First-principles data

* clean Cu(111) surface, surface Cu atom (bonded to 9 Cu, and to Zr of the adsorbate; 0.1 Å above the adsorbate-free surface's top heavy atom) beside intact adsorbed Zr(NEtMe)4, areal coverage of 0.67 per square nanometer: r2SCAN ΔSCF on r2SCAN+rVV10 geometries (remark: its lab check passed, but had no case like this) binding energy of the Cu 2p3/2 photoemission line (zero at the Fermi level, calibrated using one measured line) 932.64 eV, Cu 2p3/2 binding energy shift relative to the substrate peak -0.17 eV, initial-state term of ΔEB(Cu 2p3/2) relative to the substrate line -0.24 eV, final-state (screening) contribution to the Cu 2p3/2 binding energy shift from the substrate line 0.07 eV